DFT results

According to harmonic transition-state theory on rev-vdW-DF2, the reaction (CH3)2NNH2* → CH3N(CH2)NH2* + H* on Ru(0001) precovered with 11.8 F per nm² (1.02 nm² cell) (remark: this method missed its lab check on clean surfaces' barriers; the barrier may be too high, as the path starts above the reactants' lowest state; may be too fast, as any rise to the separated fragments isn't counted) has a log10 k_fwd (s⁻¹) at 200 °C of 3.9, a log10 k_fwd (s⁻¹) at 300 °C of 5.3 and a log10 k_fwd (s⁻¹) at 400 °C of 6.2.